First-principles data

At the WC level, TiTaRe₄ in F4̄3m (remark: doubtful: it includes the strain energy of another functional's geometry) shows a formation enthalpy of -0.1 eV/atom.